Formula; Case; Method; Remark; Binding energy per interface between layers [meV/Å^2]
3-layer GaS in the AbbA-BaaB-AbbA stacking order; anion positions in capital letters, lowest atomic plane first; optB86b-vdW; "not checked against measurements; this method probably binds layers somewhat too strongly"; 19.11
5-layer stack of BN in Ab Bc Ab Bc Ab stacking; anion positions in capital letters, lowest atomic plane first; rev-vdW-DF2; "not checked against measurements; this method probably binds layers somewhat too strongly"; 21.32
a 5-layer stack of WSe2 in AbA BcB AbA CaC AcA stacking; sites lettered from the bottom, anions in capitals; rev-vdW-DF2; "not checked against measurements; sensitive to the choice of valence shells"; 22.64